## lithium–krypton neutral-atom pair in isolation, lowest-energy state found, μ > 0 for Kr(δ+) polarity
scalar-relativistic r²SCAN results
dipole moment at a separation of 0.35 Å: 0.58 D
dipole moment at a separation of 0.4 Å: -0.15 D
dipole moment at a separation of 0.45 Å: -0.52 D
dipole moment at a separation of 0.5 Å: -0.35 D
dipole moment at a separation of 0.6 Å: 0.66 D
dipole moment at a separation of 0.7 Å: 1.77 D

## gaseous Zn(C2H5)Cl
ωB97X-D3(BJ) results
molecular dipole moment: 2.61 D

## gaseous Sn(iPr)(NMe2), name: (dimethylamido)(isopropyl)tin
ωB97M-V without VV10//ωB97X-D3(BJ) results
molecular dipole moment: 0.71 D

## arsenic–osmium neutral-atom pair in isolation, lowest-energy state found, μ > 0 for Os(δ+) polarity
scalar-relativistic r²SCAN results
dipole moment at a separation of 1.4 Å: -0.68 D
dipole moment at a separation of 1.5 Å: -0.31 D
dipole moment at a separation of 1.6 Å: -0.06 D
dipole moment at a separation of 1.8 Å: 0.20 D
dipole moment at a separation of 2 Å: 0.35 D

## gaseous TeHCl, name: chlorohydridotellurium
ωB97M-V without VV10//ωB97X-D3(BJ) results
molecular dipole moment: 1.82 D

## gaseous Ge2H6S (SMILES [GeH3][S][GeH3]), from the crystal with space group Pbcn, 8 formula units per primitive cell, hypothetical packing copied from the Si analogue
rev-vdW-DF2 results
molecular dipole moment: 1.21 D
lowest harmonic frequency ω_min: 61 cm-1
average germanium–sulfur bond length: 2.234 Å

## gaseous Fe(iPr-amd)2, iPr-amd: N,N'-diisopropylacetamidinato
PBE0-D3(BJ) results
dipole moment μ: 0.05 D
HOMO level: -4.99 eV
calculated HOMO/LUMO gap, ΔEH-L: 4.72 eV
zero-point energy (ZPE): 1279.6 kJ mol⁻¹
standard molar entropy S°_m(298 K): 768 J/(mol K)
harmonic frequency of the mode with the highest IR intensity: 1565 cm-1

## nickel–mercury neutral-atom pair in isolation, lowest-energy state found, μ > 0 for Hg(δ+) polarity
scalar-relativistic r²SCAN results
dipole moment at a separation of 0.8 Å: 3.58 D
dipole moment at a separation of 0.9 Å: 0.94 D
dipole moment at a separation of 1 Å: 1.16 D
dipole moment at a separation of 1.1 Å: 0.73 D
dipole moment at a separation of 1.2 Å: 1.96 D
dipole moment at a separation of 1.3 Å: 0.76 D